Calculated properties

ωB97M-V//ωB97X-D3(BJ) predicts that the gas-phase dissociation SiCl(OH)2⁻ → Si(OH)2 + Cl⁻ (remark: not checked against measurements) has a 0 K dissociation energy of 1.15 eV.